DFT results

[PET-OMat-S (machine-learned potential)] ZnMg₂STe₂ [P3m1]: C44 = 11.97 GPa, ν_H = 0.347, isotropic aggregate V_P = 3.868 km s⁻¹, aggregate shear-wave velocity V_S = 1.872 km s⁻¹, elastic Debye temperature θ_D = 203.2 K
[r2SCAN+SOC] tantalum phosphide TaP [I4₁md]: C44 = 120.3 GPa, ν_H = 0.254, isotropic aggregate V_P = 5.833 km s⁻¹, aggregate shear-wave velocity V_S = 3.348 km s⁻¹, elastic Debye temperature θ_D = 441.5 K
[PET-OMat-S (machine-learned potential)] Re-Ru compound ReRu [P3m1]: C44 = 164.1 GPa
[PET-OMat-S (machine-learned potential)] Sc-Hf-Cu compound Sc₃HfCu₈ [R3m]: C44 = 39.26 GPa, ν_H = 0.330, isotropic aggregate V_P = 4.648 km s⁻¹, aggregate shear-wave velocity V_S = 2.344 km s⁻¹, elastic Debye temperature θ_D = 317.1 K
[DFT (r2SCAN)] Ni-Pd compound Ni₇Pd [Fm3̄m]: C44 = 128.6 GPa, maximum atom-resolved spin moment = 0.870 μ_B, ν_H = 0.289, isotropic aggregate V_P = 5.844 km s⁻¹, aggregate shear-wave velocity V_S = 3.183 km s⁻¹, elastic Debye temperature θ_D = 472.7 K
[SevenNet-l3i5 (machine-learned potential)] In₂AsSb [P3m1]: C44 = 14.36 GPa, ν_H = 0.332, Vickers hardness (empirical model) = 2.381 GPa, isotropic aggregate V_P = 3.423 km s⁻¹, aggregate shear-wave velocity V_S = 1.715 km s⁻¹, elastic Debye temperature θ_D = 178.5 K
[MACE-MPA-0 (machine-learned potential)] zirconium molybdenum nitride ZrMoN₂ [P3̄m1]: C44 = 124.0 GPa, ν_H = 0.323, isotropic aggregate V_P = 7.329 km s⁻¹, aggregate shear-wave velocity V_S = 3.748 km s⁻¹, elastic Debye temperature θ_D = 555.4 K
[MACE-MPA-0 (machine-learned potential)] scandium yttrium nitride Sc₂YN₃ [P3̄m1]: C44 = 145.5 GPa, ν_H = 0.191, isotropic aggregate V_P = 8.878 km s⁻¹, aggregate shear-wave velocity V_S = 5.488 km s⁻¹, elastic Debye temperature θ_D = 773.8 K